{"compound": "electron-attachment-induced dissociation of gaseous GaF3(py) into GaF2(py) and a free F⁻ ion", "system": "py: pyridine", "method": "ωB97M-V//ωB97X-D3(BJ)", "remark": "not checked against measurements", "thermochemical threshold energy at 0 K [eV]": 2.30}
{"compound": "hydroxylated α-cristobalite SiO2(101) with 4.9 single silanols per nm²", "system": "reaction O-Sn(NMe2)3* → O-Sn(NMe2)(NMeCH2)* + HNMe2 (hydrogen transfer between ligands; following O-H* + Sn(NMe2)4 → O-Sn(NMe2)3* + HNMe2; the grafted Sn is bonded to one O of the surface), 1.63 nm² cell", "method": "rev-vdW-DF2//r²SCAN+rVV10", "remark": "not checked against measurements; a lower path may exist; other bonds change too", "reverse barrier (from the adsorbed products) [eV]": 2.15}